| Crystal | Space group | System | Functional | Remark | Result | measured |
|---|---|---|---|---|---|---|
| YAu2Si2 | I4/mmm | - | r2SCAN+SOC | - | density of states within about 0.4 eV of the Fermi level 0.239 states/eV per atom | - |
| Ir6RhTi | Fm-3m, cubic | Co_Rh defect, 1 in 4 | MACE-MPA-0 (machine-learned potential) | - | substitution energy 0.32 eV | - |
| Ir2MoRu4W | Amm2, orthorhombic | Ru_Ir⁰ defect, 32-atom cell, from the pure elements | r2SCAN+SOC | doubtful: it includes the strain energy of another functional's geometry | formation energy 0.61 eV | - |
| AlCuPt2 | P4/mmm, tetragonal | Hg_Al defect, 1 in 8 | BEEF-vdW | - | density of states within about 0.4 eV of the Fermi level 0.248 states/eV per atom | - |
| Cu2HfSe4Tl2 | C2/m, monoclinic | (010) slab, 7.7 Å film | HISS+SOC | - | calculated smallest direct gap 1.944 eV | - |
| SrGeP2O8 | C2/m | Pb substituting for Ge, 1 in 4 | HSEsol | - | calculated widest gap near the Fermi level 4.661 eV; calculated gap between filled and empty levels 4.661 eV | - |
| CoCu2In6Ni6 | R-3, rhombohedral | - | SOGGA11 | doubtful: it includes the strain energy of another functional's geometry | energy of mixing from Ni2CuIn2 and Ni2CoIn2 in the P-3m1 structure -2.017 meV/atom | - |
| Ga2NiV | P4/mmm, tetragonal | (110) slab, 3.8 Å film | MACE-MPA-0 (machine-learned potential) | - | surface energy 1.31 J/m² | - |
| AuBaLaTe3 | Cmcm, orthorhombic | Mg_Au defect, 1 in 6 | HSE | doubtful: it includes the strain energy of another functional's geometry | substitution energy -0.32 eV | - |
| AuIn2SbSn2 | R-3m, rhombohedral | (11-20) slab, 10.7 Å film | HSE | doubtful: it includes the strain energy of another functional's geometry | surface energy 0.30 J/m² | - |
| GeS5Sr4 | I4, tetragonal | S_Ge⁰ defect, 40-atom cell, from the pure elements | r²SCAN | - | formation energy 1.96 eV | - |
| α-Rb2Te | Pnma, orthorhombic | (110) slab, 9.4 Å film | HSE | - | ionization energy 3.55 eV | Rb2Te (phase not stated): ionisation energy 3.7 eV (photoemission threshold) |
| Ba2CaO6U | P2_1/c, monoclinic | (010) slab, 9.1 Å film | LDA | - | electron affinity 3.59 eV | - |
| BaNb2O6 | Pbam | Re substituting for Nb, 1 in 8 | r²SCAN | doubtful | substitution energy 5.17 eV | - |
| PtSrZn | P-6m2, hexagonal | (11-20) slab, 10.8 Å film | r²SCAN | - | surface energy 0.94 J/m² | - |
| BiCa2Pd3 | R-3m, rhombohedral | Pd_Bi⁰ defect, 24-atom cell | HSE12s | - | density of states within about 0.4 eV of the Fermi level 0.310 states/eV per atom | - |
| MgO10P2Sb2 | P1, triclinic | C_P defect (site 1 of 2), 1 in 6 | GGA-PBEsol | doubtful: it relaxed to a cell whose proportions differ from the given one's by over 8% | substitution energy 4.74 eV | - |
| Ce2HLiO3 | Immm, orthorhombic | - | HSE | - | largest spin moment on one atom 0.907 μB | - |
| Al2C4Nb5Ti | P3m1, trigonal | Sn_Nb defect (site 2 of 5), 1 in 20 | AM05 | doubtful: it includes the strain energy of another functional's geometry | substitution energy 3.89 eV | - |
| PtSiTi | Pnma, orthorhombic | C_i⁰ defect, 24-atom cell, from the pure elements | GGA-PBEsol | - | formation energy 2.03 eV | - |
| monoclinic TaTe2 | C2/m, monoclinic | Bi_Te defect (site 3 of 3), 1 in 18 | r2SCAN+D3(BJ) | - | substitution energy 1.33 eV | - |
| In2GaAs2Sb | P1 | - | HSE | - | calculated gap between filled and empty levels 0.086 eV | - |
| YCuIn | P-62m | (10-10) surface, 12.9 Å film | r²SCAN | - | surface energy 1.46 J/m² | - |
| Hf6CuAs2 | P31m | neutral As vacancy, 27-atom cell | r²SCAN | - | mean outward shift of the defect site's first shell of neighbours 0.015 Å; largest shift of a host atom 0.091 Å | - |